Simulation summary

When the V_{Ni}^{×} defect (4-fold site) in Ga4Ni3CoY2 (space group P-4m2) (30-atom cell, from the pure elements) is calculated with BEEF-vdW (remark: doubtful: it includes the strain energy of another functional's geometry), the E_form is 0.7 eV.
We ran PET-OMAD-S (machine-learned potential) on the Zn_{Pd}^{×} defect in ZnPd2Sr (space group C2/m) (36-atom cell, from the pure elements) and found that its E_form is 0.8 eV.
We ran HSE06 on a neutral Sb vacancy (site 2 of 3) in Ca2Rh3CuSb4 (space group P-4m2) (30-atom cell, from the pure elements) (remark: doubtful: it includes the strain energy of another functional's geometry) and found that its E_form is 2.0 eV.
When the V_{Co}^{×} defect in SnCo4Sb12 (space group Im-3) (34-atom cell, from the pure elements) is calculated with r2SCAN (remark: doubtful), the E_form is 1.3 eV.
We ran r2SCAN+rVV10 on a neutral Fe vacancy (site 2 of 3) in Li4NbFe3O12 (space group P2) (40-atom cell, from the pure elements) (remark: not the ground state; doubtful: it includes the strain energy of another functional's geometry) and found that its E_form is 10.1 eV.
When the Li_{i}^{×} defect in Ge3Si13 (space group Pmm2) (32-atom cell, Ge-rich) is calculated with rev-vdW-DF2 (remark: doubtful: it includes the strain energy of another functional's geometry), the E_form is 0.4 eV.
When the B_{i}^{×} defect in Rh9La3B2Ge (space group P-3m1) (30-atom cell, from the pure elements) is calculated with r2SCAN, the E_form is 0.4 eV.
When the B_{i}^{×} defect in CrHf2N3 (space group Immm) (30-atom cell, from the pure elements) is calculated with PBEsol, the E_form is 3.6 eV.
We ran r2SCAN on a neutral Cu-on-Ag antisite in Ag2CuVTe4 (space group P-42m) (32-atom cell, from the pure elements) and found that its E_form is -0.2 eV.
When the Hg_{Cu}^{×} defect in SnHgCuAgTe4 (space group I-4) (32-atom cell, from the pure elements) is calculated with r2SCAN+rVV10 (remark: doubtful), the E_form is 0.3 eV.
When a neutral Cu interstitial in Zr2TiS6 (space group P-3m1) (36-atom cell, from the pure elements) is calculated with LDA (remark: doubtful: it includes the strain energy of another functional's geometry), the E_form is -0.2 eV.
When the V_{Ti}^{×} defect in IrFeTi2 (space group P4/mmm) (32-atom cell, from the pure elements) is calculated with PET-OMat-S (machine-learned potential), the E_form is 2.3 eV.